| formula | space group | system | method | volume [Å³/atom] |
|---|---|---|---|---|
| InGa2AsSb2 | P3m1 | -4.5% biaxial strain in the (10-10) plane | HISS | 26.7 |